Calculated properties

At the DFT-PBE level, the InN$_2$Sc(11$\bar{2}$0) surface in No. 166 (9.8 Å thick layer) shows an electron affinity of 3.71 eV.